Calculated properties

Formula & System & Functional & Remark & ΔE$_{rem}$ (minimum over sites found, any ligands supplied by the surface) [eV] \\
\hline
H-covered Si(100) at 5.1 H atoms/nm², starting from the clean p(2×2) buckled-dimer surface & removal of one surface atom as SiH2(g), periodic surface cell, 1.18 nm² in area & HSE06//r2SCAN+rVV10 & not checked against measurements; an upper bound & 6.47 \\